Formula	System	Theory	Remark	Result
a 5-atom Mo cluster on bare RuO2(110)	lowest form found, unreacted with the surface	PBEsol	the same calculation in r2SCAN+rVV10 missed its lab check; a larger cell may hold a lower, longer shape; rests on an intact structure that is metastable against reacting with the surface; the slab's magnetism may be an artefact	energy per atom above the bulk-metal reference 0.76 eV; mean adsorption energy per atom relative to free atoms (positive = exothermic) 6.36 eV
Pd_2 cluster on 1L-MoS₂	lowest form found, unreacted with the surface	r2SCAN+rVV10	this method missed its lab check; this method wrongly makes the bulk metal magnetic	energy per atom above the bulk-metal reference 1.73 eV
6-atom Co cluster on the Ag(111) surface	lowest form found, unreacted with the surface	r2SCAN+rVV10	this method missed its lab check; the reference is hcp Co, though this method puts fcc lower	energy per atom above the bulk-metal reference 1.52 eV
4-atom Pd cluster on the Ta(110) surface	lowest form found, unreacted with the surface	RPBE	the same calculation in r2SCAN+rVV10 missed its lab check; this method wrongly makes the bulk metal magnetic	energy per atom above the bulk-metal reference -1.27 eV
2-atom Mo cluster on TiN(111), with a full layer of O in the places of the next N, and H on one O in three	lowest form found, unreacted with the surface	PBEsol	the same calculation in r2SCAN+rVV10 missed its lab check; an idealized termination	energy per atom above the bulk-metal reference 3.88 eV; mean adsorption energy per atom relative to free atoms (positive = exothermic) 3.24 eV
Rh_6 supported on α-cristobalite SiO₂(101) with Si-CH₃ groups at a coverage of 4.9 nm⁻²	lowest form found, unreacted with the surface	r2SCAN+rVV10	this method missed its lab check; rests on an intact structure that is metastable against reacting with the surface	energy per atom above the bulk-metal reference 2.67 eV; mean adsorption energy per atom relative to free atoms (positive = exothermic) 3.12 eV; E_frag (4 + 2 atoms, fragments adsorbed) 3.69 eV; E_frag (3 + 3 atoms, fragments adsorbed) 4.69 eV
6-atom Pd cluster on the Ru(0001) surface	lowest form found, unreacted with the surface	RPBE	the same calculation in r2SCAN+rVV10 missed its lab check; a larger cell may hold a lower, longer shape; this method wrongly makes the bulk metal magnetic	energy per atom above the bulk-metal reference -0.20 eV
adsorbed Mo3 cluster on Si₀.₅Ge₀.₅(100)-(2×1) with the dangling bond of each surface dimer atom saturated by one H	lowest form found, including any reaction with the surface	rev-vdW-DF2	the same calculation in r2SCAN+rVV10 missed its lab check; an atom lies within the surface; it reacts with the surface, and a lower structure may well be missing	energy per atom above the bulk-metal reference 2.00 eV; mean adsorption energy per atom relative to free atoms (positive = exothermic) 4.76 eV
Co_2/F:Si(100)-(2×1), each dimer atom singly F-capped	lowest form found, including any reaction with the surface	r2SCAN+rVV10	this method missed its lab check; an atom lies within the surface; it reacts with the surface, and a lower structure may well be missing; the reference is hcp Co, though this method puts fcc lower	energy per atom above the bulk-metal reference 1.03 eV
W_4 cluster on 1L-WSe₂	lowest form found, unreacted with the surface	r2SCAN+rVV10	this method missed its lab check	energy per atom above the bulk-metal reference 4.19 eV; mean adsorption energy per atom relative to free atoms (positive = exothermic) 4.16 eV
Pt_2 on clean Ge(100)-p(2×2) with buckled dimers	lowest form found, including any reaction with the surface	r2SCAN+rVV10	this method missed its lab check; may include a change of the surface itself; it reacts with the surface, and a lower structure may well be missing	energy per atom above the bulk-metal reference 0.26 eV; mean adsorption energy per atom relative to free atoms (positive = exothermic) 5.85 eV
W_4/1T-PtSe₂ (monolayer)	lowest form found, unreacted with the surface	PBEsol	the same calculation in r2SCAN+rVV10 missed its lab check; rests on an intact structure that is metastable against reacting with the surface	energy per atom above the bulk-metal reference 3.49 eV; mean adsorption energy per atom relative to free atoms (positive = exothermic) 5.66 eV; E_frag (2 + 2 atoms, fragments adsorbed) 5.75 eV
Au_6/1T-HfS₂ (monolayer)	lowest form found, unreacted with the surface	PBEsol	the same calculation in r2SCAN+rVV10 missed its lab check	energy per atom above the bulk-metal reference 1.17 eV; mean adsorption energy per atom relative to free atoms (positive = exothermic) 2.56 eV; E_frag (4 + 2 atoms, fragments adsorbed) 1.78 eV; E_frag (3 + 3 atoms, fragments adsorbed) 1.47 eV
clean TaC(100) surface with an adsorbed Co_3 cluster	lowest form found, unreacted with the surface	r2SCAN+rVV10	this method missed its lab check; its magnetic state differs between methods; the reference is hcp Co, though this method puts fcc lower	energy per atom above the bulk-metal reference 1.15 eV
Co_5 cluster on 1L-MoSe₂	lowest form found, unreacted with the surface	r2SCAN+rVV10	this method missed its lab check; rests on an intact structure that is metastable against reacting with the surface; the reference is hcp Co, though this method puts fcc lower	energy per atom above the bulk-metal reference 2.18 eV
a 4-atom Rh cluster on bare monoclinic HfO2(-111)	lowest form found, unreacted with the surface	rev-vdW-DF2	the same calculation in r2SCAN+rVV10 missed its lab check	energy per atom above the bulk-metal reference 2.07 eV; mean adsorption energy per atom relative to free atoms (positive = exothermic) 4.04 eV; E_frag (2 + 2 atoms, fragments adsorbed) 1.70 eV